When the recoil ejection of SiH3 from the surface of Si(100)-(2×1), with one H on each dimer atom, then modified (added HCl: 5.1 per nm²) (kick along the outward normal to the group SiH3 as a whole, which has 1 Si-Si bond to the surface and whose Si lies 2.39 Å below the highest atom, 1.18 nm² cell at 0 K, one trajectory after a recoil of 4.047 eV) is calculated with r2SCAN molecular dynamics, the mag. moment on the SiH3 (atomic spheres, 195.81 fs) is 0.33 Bohr magnetons, the mag. moment on the SiH3 (atomic spheres, 241.3 fs) is 0.33 Bohr magnetons and the mag. moment on the SiH3 (atomic spheres, 280.9 fs) is 0.33 Bohr magnetons.